According to r2SCAN, orthorhombic ordered PbCdSe0.5Te1.5 (space group Pmm2) has a volume of 30.2 Å³/atom.
At the EAM (force field) level, Cu3Al (space group P63/mmc) (-1.5% biaxial strain in the (10-10) plane) shows a volume of 11.5 Å³/atom.
At the PET-OMat-S (machine-learned potential) level, tetragonal Ba3Sc2Cr2As2O5 (space group I4/mmm) shows a volume of 18.1 Å³/atom.
At the SevenNet-0 (machine-learned potential) level, orthorhombic ordered Sr0.5Ca1.5RhAgN (space group Fmmm) shows a volume of 21.3 Å³/atom.
At the PET-OMAD-S (machine-learned potential) level, orthorhombic molybdenum diphosphide (space group Cmc21) (under uniaxial strain of -1.5% in the [100] direction) shows a volume of 14.2 Å³/atom.
At the r2SCAN level, tetragonal Bi2S2Te (space group I4/mmm) shows a volume of 27.9 Å³/atom.
At the CHGNet 0.3.0+D3(BJ) (machine-learned potential) level, tetragonal ordered CdSe0.5Te0.5 (space group P-4m2) shows a volume of 31.6 Å³/atom.
According to PBEsol, monoclinic KHgS (space group C2/m) has a volume of 27.5 Å³/atom.